Calculations on Ti$_{2}$RuPdSb$_{2}$ [I-42d, No. 122] with DFT (r2SCAN) yield an abs(C$_{Q}$) for Ru of 8.11 MHz, a highest Ru NQR frequency of 2.43 MHz, a V$_{zz}$ at the Sb nucleus of -5.30 ×10²¹ V/m², an antimony electric field gradient (EFG) asymmetry parameter of 0.85, an abs(C$_{Q}$) for Sb of 69.6 MHz and a highest Sb NQR frequency of 18.9 MHz.
Calculations on CuGeTeO6 [C2/c] with r2SCAN+U yield an abs(C$_{Q}$) for Ge of 24.5 MHz, a highest Ge NQR frequency of 3.97 MHz, a V$_{zz}$ at the Te nucleus of 8.45 ×10²¹ V/m² and a tellurium electric field gradient (EFG) asymmetry parameter of 0.37.
With DFT (r2SCAN), we obtain for MnCo$_{3}$Ga$_{2}$ [Cmmm, No. 65] an abs(C$_{Q}$) for Ga of 4.18 MHz and a highest Ga NQR frequency of 2.10 MHz.
With DFT (r2SCAN), we obtain for Ba$_{7}$Zr(BO$_{3}$)$_{6}$ [R-3, No. 148] an abs(C$_{Q}$) for B of 2.53 MHz and a highest B NQR frequency of 1.30 MHz.